DFT results

Calculations on Nb on Hf's site next to Sn on Hf's site in monoclinic HfO2 [P21/c] (charge -2, spin 1/2, about C1 symmetry, nucleus: Hf with 7 O at 2.04 to 2.25 Å, 3.54 Å from the atom with the most spin) with HSE yield a Voronoi spin population of the atom of 0.002 electrons and an atomic d spin population ρ<sub>d</sub> (PAW sphere) of 0.001 electrons.